First-principles data

Compound & Space group & System & Functional & Result \\
\hline
Y₃Pd₂Al₇ & R3̄m, No. 166 & uniaxial strain ∥ [0001]: +1% & r2SCAN & density of states within about 0.4 eV of the Fermi level 0.443 states/eV per atom; energy relative to the unstrained cell 0.957 meV/atom; uniaxial stress, positive in tension 1.724 GPa \\
NdRh₆Ge₄ & P6̄m2, No. 187 & - & SG4 & density of states within about 0.4 eV of the Fermi level 0.419 states/eV per atom \\
Zr3As4 & I-43d & -1.6% uniaxial strain along [001] & HSE06 & density of states within about 0.4 eV of the Fermi level 0.142 states/eV per atom \\
CoSi2 & Pnnm & - & PBEsol & density of states within about 0.4 eV of the Fermi level 0.455 states/eV per atom \\
Ni₂GeS₄ & Fd3̄m, No. 227 & +3% biaxial strain parallel to (001) & optB88-vdW & density of states within about 0.4 eV of the Fermi level 0.693 states/eV per atom \\
Pt₃Ni₅ & R3m, No. 160 & ISPIN = 1 & PBEsol & density of states within about 0.4 eV of the Fermi level 2.113 states/eV per atom; energy relative to the ferromagnetic start 47.29 meV per Ni atom \\
PtNiGe2 & Pm & - & r2SCAN & density of states within about 0.4 eV of the Fermi level 0.301 states/eV per atom \\
Pd₅Sn & Pmmn, No. 59 & - & LDA & density of states within about 0.4 eV of the Fermi level 0.788 states/eV per atom \\